| compound | system | theory | remark | adsorption energy before reaction (negative if bound) [eV] |
|---|---|---|---|---|
| (101) face of α-cristobalite (SiO2) bearing 4.9 single silanols (≡Si–OH) per square nanometre | reaction O-W(NtBu)2(NMe2)* + H → O-W(NtBu)2(NMeCH2)* + H2 (hydrogen abstraction by a radical; following O-H* + W(NtBu)2(NMe2)2 → O-W(NtBu)2(NMe2)* + HNMe2; the grafted W is bonded to one O of the surface), 1.63 nm² cell | r²SCAN+rVV10 | not checked against measurements; no other adsorption site was searched | -0.06 |